GaAs (F-43m) with S on 3.12% of the As sites (6.9×10²⁰ cm⁻³), periodic array of neutral dopants, at the undoped r2SCAN lattice, no spin-orbit coupling / LAK on r2SCAN geometries (remark: the same calculation in HSE06 missed its lab check) / rise of the absorption edge (undoped host with as many electrons in rigid bands): 0.644 eV / optical effective mass (undoped host with as many electrons in rigid bands): 0.212 m_e / unscreened plasma energy (undoped host with as many electrons in rigid bands): 2.11 eV
isolated neutral F–Mn diatomic system, collision: head-on, energy: CM frame, electronic state: lowest found / scalar-relativistic PBE0 (remark: not checked against measurements) / distance of closest approach (at 1000 eV): 0.3897 Å / distance of closest approach (at 3000 eV): 0.2424 Å
free-standing (011) slab of monoclinic (P21/c) Hf₀.₅Zr₀.₅O₂ with 8 cation layers, Hf/Zr in alternate layers, double-sided adsorption, 5 H₂O per side, cell area 38 Å² / r2SCAN+rVV10 (remark: not checked against measurements; some molecules are loosely bound and turn easily; sensitive to the arrangement of H) / magnitude of the difference between its faces' vacuum levels: 0.01 eV / change in ionisation energy from the bare film (from the bulk band edge, mean of both faces): -0.50 eV
amorphous InGaO_x (In/Ga = 1/1), O atom (bonded to 1 In and 2 Ga; to 2 In and 2 Ga without the defect; 2.83 Å from the defect) at an O vacancy (charge 0; the missing O was bonded to 2 In and 1 Ga; nearest metals Ga at 1.5 Å, In at 1.7 Å, In at 2.7 Å, Ga at 3.1 Å and Ga at 3.2 Å) / LAK on r2SCAN geometries (remark: such values missed their lab check; a learned potential made the glass) / quadrupole coupling C_Q of ¹⁷O: 4.16 MHz
heavily doped SiGe (F-43m) with 0.926% substitution of Si by Al ([Al] = 2.2×10²⁰ cm⁻³), ordered alloy, periodically repeated neutral dopants, lattice constants fixed at the undoped r2SCAN values, no SOC / LAK on r2SCAN geometries (remark: not checked against measurements) / band velocity relative to the undoped band's (corrected for the array's band folding, at the Fermi surface): 0.98 / spectral weight kept by the unfolded band (at the Fermi surface): 93 % / share of the band on Al (at the Fermi surface): 1.2 % / share of the band on the replaced atom before doping (at the Fermi surface): 0.4 %
gas-phase EI fragmentation COCl₂ + e⁻ → [CCl₂]⁺ + O + 2e⁻ / B2GP-PLYP-D3(BJ)//ωB97X-D3(BJ) (remark: not checked against measurements) / thermochemical threshold energy at 0 K: 16.21 eV
gaseous HfCl3⁺, singlet, cation of: hafnium trichloride / ωB97X-D3(BJ) / harmonic wavenumber (mode 1 of 6 in ascending order): 75 cm-1 / harmonic wavenumber (mode 2 of 6 in ascending order): 110 cm-1 / harmonic wavenumber (mode 3 of 6 in ascending order): 110 cm-1 / harmonic wavenumber (mode 4 of 6 in ascending order): 445 cm-1 / harmonic wavenumber (mode 5 of 6 in ascending order): 453 cm-1 / harmonic wavenumber (mode 6 of 6 in ascending order): 453 cm-1
cubic InAs (space group F4̄3m, #216), 30° partial dislocation of Shockley type, Burgers vector 1/6⟨112⟩, line along ⟨110⟩, glide plane (111), core structure: glide set, with its core atoms paired along the line, dipole array with cores 21 Å apart / LAK on r2SCAN geometries (remark: the same calculation in HSE06 missed its lab check; the cell has little or no gap, so it may not be converged) / highest filled level above the bulk valence band (over both cores, with a bulk gap of 0.26 eV): 0.30 eV / lowest empty level above the bulk valence band (over both cores, with a bulk gap of 0.26 eV): 0.33 eV
the reaction CH3CH(CH3)NCH(O)CHNCH(CH3)CH3* → CH3CH(CH3)NCHCHO* + CH3CH(CH3)N* on Ni(111) / RPBE//rev-vdW-DF2 / activation barrier from the adsorbed reactant: 0.63 eV
monoclinic HfO2 (space group P21/c), As on O's site, on the O site with 4 Hf neighbours at a mean 2.20 Å, net spin 0 μB at charge +5 and 1 μB at charge +4, in a metastable form at charge +5 / HISS (remark: it has rearranged away from the named sites; one charge is never the lowest (negative U); an unsure charge correction; such values missed their lab check) / vertical emission energy if radiative (electron capture at charge +5): 1.41 eV / vertical photoionization energy (electron release from charge +4): 6.36 eV
Si, cadmium substitutional (Cd_Si), most favourable atomic arrangement for each defect charge / r2SCAN (remark: the spin is unsure) / isotropic principal value of the elastic dipole (positive if it expands the crystal) (charge +1, Fermi level at the valence band top): 6.5 eV
the reaction SiClF2* → SiF2* + Cl* on Si/Ti-terminated C54-TiSi2(131) (axes a < b < c) / rev-vdW-DF2 (remark: not checked against measurements) / reaction energy (each species adsorbed separately): -0.53 eV
the reaction Mo((CH3)3CNH)(NH2)* → Mo((CH3)3CNH2)(NH)* on Mo/N-terminated β-Mo2N(001) / r2SCAN+rVV10//rev-vdW-DF2 (remark: this method puts whole depositions too far uphill; the program warned about an electronic state) / reaction energy (each species adsorbed separately): 1.07 eV
gas-phase oxidative addition of SiH₂Cl₂ to Ni(CO)₃ to form NiH(SiHCl₂)(CO)₃ / collision-limit rate theory on ωB97M-V//ωB97X-D3(BJ) (remark: this method missed its lab check on rates; no saddle was found, and the real rate may be far lower; may be far slower at low pressure; the bond is only partly broken in the product) / log10 of an upper bound on the reaction probability per collision (100 °C, high-pressure limit): -1.3 / log10 of an upper bound on the reaction probability per collision (200 °C, high-pressure limit): -2.0 / log10 of an upper bound on the reaction probability per collision (300 °C, high-pressure limit): -2.5 / log10 of an upper bound on the reaction probability per collision (400 °C, high-pressure limit): -2.8
normal spinel MgAl₂O₄, aluminum-site molybdenum (Mo_Al) / r2SCAN with HSE06 band edges (remark: such peaks were too low in GaN) / emission peak if radiative (electron capture at charge +1): 2.80 eV
AlH₃(N(CH₃)₃) surface species on Al-terminated Al₃Ti(110) / optB88-vdW//rev-vdW-DF2 (remark: the same calculation in rev-vdW-DF2 missed its lab check on binding energies) / harmonic free energy of adsorption at 10 Pa (200 °C): -0.04 eV / harmonic free energy of adsorption at 10 Pa (300 °C): 0.23 eV / harmonic free energy of adsorption at 10 Pa (400 °C): 0.51 eV
amorphous InZnO_x (In/Zn = 2/1), O atom (bonded to 4 In at 2.14 to 2.28 Å) (the 3rd highest in coupling of 3 such), quenched, defect-free, sample ID 1 / HSE06 on r2SCAN geometries (remark: such values missed their lab check; a learned potential made the glass) / quadrupole coupling C_Q of ¹⁷O: -2.04 MHz
O at the asymmetric 22° grain boundary (10 -9 -1 7)/(5 -11 6 7) in hcp Ru, lowest arrangement found, 6.75 solute atoms per nm² / PBEsol (remark: not checked against measurements) / segregation energy from its most stable site in bulk Ru (negative if bound) (mean per solute atom): -2.61 eV
β-Si₃N₄(0001) with 6.0 × 10¹⁴ NH₂/cm² and 6.0 × 10¹⁴ NH/cm², etch step (*N)2GeF2 + HF(g) + H2O(g) → (*N)GeF3···*NH + H2O(g) (HF adding across the Ge-N back bond, with H2O as the proton's relay; once the site has reacted with 1 HF; Ge in place of the reacting Si atom; the site also has a dative bond to *NH2), supercell cross-section 1.50 nm² / RPBE//r2SCAN+rVV10 (remark: not checked against measurements; a lower adsorbed state, with the proton already passed, may exist) / co-adsorption energy of both molecules before reaction (negative if bound): -0.69 eV
amorphous InGaZnO₄ cooled from the melt at 3 K/ps, O atom (neighbours Zn at 2.03 Å (which has 4 O), In at 2.14 Å (5 O), In at 2.16 Å (5 O), In at 2.20 Å (6 O)), quenched, defect-free, sample ID 2 / HSE06 ΔSCF on r2SCAN geometries (remark: not checked against measurements; a learned potential made the glass) / core-level O 1s binding-energy shift (relative to its element's mean in the defect-free film): 0.55 eV
gas-phase ion-pair formation e⁻ + SnCl4(NCMe) → SnCl3(NCMe)⁺ + Cl⁻ + e⁻, NCMe: acetonitrile / r2SCAN-D4//ωB97X-D3(BJ) (remark: not checked against measurements) / thermochemical threshold energy at 0 K: 6.58 eV
bond scission of adsorbed CH₃C(O)CC(CH₂)O that gives CH₃C(O)CC(CH)O* and H* on molybdenum (110) / RPBE//rev-vdW-DF2 (remark: not checked against measurements) / reaction energy (each species adsorbed separately): 0.00 eV
amorphous InGaZnO_x (In/Ga/Zn molar ratio 1/1/4), O atom (neighbours Ga at 1.89 Å (which has 5 O), Zn at 2.04 Å (4 O), Ga at 2.08 Å (5 O), In at 2.25 Å (5 O); H at 2.21 Å; 2.21 Å from the defect) at interstitial H (charge 0; as H on metal; nearest metals Zn at 1.8 Å, Zn at 2.1 Å, Ga at 2.4 Å, Zn at 2.4 Å and Zn at 2.9 Å) / r2SCAN (remark: a learned potential made the glass; this form is never the stable one in HSE06) / net s spin on the atom (in its PAW sphere): 0.004 electrons / net p spin on the atom (in its PAW sphere): 0.093 electrons
polar orthorhombic (Pca21) Hf0.5Zr0.5O2 with Gd on 6.25% of the cation sites and compensating vacancies on 1.56% of the O sites, stress-free, one quasi-random Hf15Zr15Gd2O63 cell, single domain, axis 1 the long one and 3 along the polarization as counted from fluorite / r2SCAN+rVV10 / clamped-ion piezoelectric constant e33: 0.60 C/m² / internal-strain part of the piezoelectric constant e33: -2.12 C/m² / clamped-ion elastic constant C33: 427 GPa